{"compound": "ReTc3", "space_group": "Pm-3m", "method": "PBEsol with the coupling to phonons, with spin-orbit coupling", "Sommerfeld coefficient γ, with spin-orbit coupling [mJ/(mol K²)]": 22.10}